DFT results

crystal & space group & case & theory & remark & result \\
\hline
PtSbS₃ & No. 12 & - & rev-vdW-DF2 & - & formation energy -0.3 eV per atom \\
ScTaO₄ (scandium tantalate) & No. 65 & - & DFT-PBE & - & hole mass (harmonic mean over directions) 2.227 m_e; shear modulus (Hill average) 93.19 GPa; Young's modulus (Hill average) 239.8 GPa \\
CoRu & No. 67 & with the lattice vectors of CoFe & DFT-PBE & - & net magnetic moment 0.9 μB per atom \\
B2 CuZn & - & under 10 GPa pressure & PET-OMAD-S (machine-learned potential) & without LO-TO splitting & highest zone-center phonon frequency 239 cm⁻¹ \\
Li₂MnF₆ (lithium hexafluoromanganate(IV)) & No. 164 & - & DFT (r2SCAN) & - & largest spin moment on one atom 2.801 μB \\
CdCrF₄ & No. 140 & - & PET-OMat-S (machine-learned potential) & - & bulk modulus 84 GPa \\
MgCuSn & No. 216 & - & DFT (r2SCAN) & - & density of states within about 0.2 eV of the Fermi level 0.332 states/eV per atom; mean Fermi velocity 10.21 10⁵ m/s \\
Si₂CGe & No. 31 & - & DFT-PBEsol & - & volume 15 Å³ per atom \\